When Al(CH$_3$)Cl$_2$* on Al/Ru-terminated RuAl(110) is calculated with rev-vdW-DF2, the minimum adsorbate–surface Al–Ru distance is 2.70 Å, the minimum Al-Al bond length between adsorbate and surface is 2.74 Å, the minimum adsorbate–surface Cl–Ru distance is 2.56 Å, the internal Al-C bond length of the adsorbate is 1.96 Å, the internal C-H bond length of the adsorbate is 1.10 Å and the internal Al-Cl bond length of the adsorbate is 2.24 Å.